Calculated properties

Si-terminated MoSi2(10-11) slab (hexagonal bulk structure) with PF3 adsorbed by rev-vdW-DF2 => shortest adsorbate-to-substrate P–Mo bond distance 2.37 Å, maximum F–P bond distance in the adsorbate 1.60 Å
PH3 on θ = 0.5 ML O (threefold hollows, 2×1) on Mo(110), molecular adsorbate, areal density 0.89 nm⁻² by vdW-DF2 => shortest P(adsorbate)-Mo(surface) bond length 2.62 Å